Calculated properties

compound & symmetry & system & functional & result \\
\hline
Mg$_2$Pd & P6$_2$22 & - & DFT-PBEsol & density 4.598 g/cm³; mean distance to the nearest neighbour 2.726 Å; lattice constant a 5.405 Å; lattice constant c 13.28 Å; mean distance from the Pd site to its 10 nearest neighbours 2.735 Å \\
rhombohedral KAsF6 & R-3 & +3% uniaxial strain along [11-20], other dimensions held & PET-MAD-S 1.6 (machine-learned potential) & energy relative to the unstrained cell 1.504 meV/atom; uniaxial stress, positive in tension 1.057 GPa \\
ordered AlAs$_{0.5}$Sb$_{0.5}$ & P3m1 & +2% uniaxial strain along [1-100], other dimensions held & DFT (LDA) & electron effective mass 0.19 electron masses \\
Ta2NbN3 & R32 & - & SevenNet-l3i5 (machine-learned potential) & shear modulus (Hill average) 193.1 GPa; Young's modulus (Hill average) 485.9 GPa; elastic constant C11 562.9 GPa; elastic constant C12 242.9 GPa; elastic constant C13 151.1 GPa; elastic constant C33 810.2 GPa \\
La3Sn & Pm-3m & - & PET-OMat-S (machine-learned potential) & lowest optical phonon at the zone centre (negative if imaginary) 70.53 cm⁻¹ \\
BaCdF$_4$ & R$\bar{3}$m & - & DFT-PBEsol & bulk modulus 79 GPa \\
CdMnO$_2$ & C2/m & - & PBE+U & magnetic moment 0.00 μB per atom \\
HfTi$_5$N$_6$ & C2/m & - & DFT (LDA) & calculated band gap 0.00 eV \\